## RaSr2S3 (space group P-3m1), (11-20) surface, 8.7 Å film
HSE06 hybrid DFT results
ionization potential: 4.62 eV

## CuGa5Te8 (copper gallium telluride) (space group #5), neutral Ga vacancy (V_Ga) (site 1 of 4), 42-atom supercell
HSE06 hybrid DFT results
calculated largest energy gap near the Fermi level: 0.871 eV
calculated energy gap between occupied and unoccupied states: 0.000 eV